Simulation summary

Al₃Ni₂Rh (P4/mmm, tetragonal), (1 0 1) surface, 13.8 Å film / DFT-r2SCAN / E_vac − E_F 4.3 eV
H2CoO2 (P-3m1), sheet, 2 layers / r2SCAN+rVV10 / E_vac − E_F 1.8 eV